Crystal & Symmetry & Functional & Theoretical minimum direct energy gap [eV] & lab value \\
\hline
AlN & - & DFT-LDA & 4.292 & band gap = 6.2 eV (2H, direct) \\
Al2Ga2P3As & R3m, #160 & PBE0 & 2.988 & - \\